Calculated properties

crystal & space group & method & remark & formation energy referenced to the Cm phases of KSn$_2$Se$_4$ and KSn$_2$S$_4$ [meV per atom] \\
\hline
triclinic Sn$_4$K$_2$SeS$_7$ & P1, triclinic & DFT-r2SCAN & doubtful: the cells may differ in a second way, such as a distortion that only some of them made, so their differences needn't come from the stated change & 1.934 \\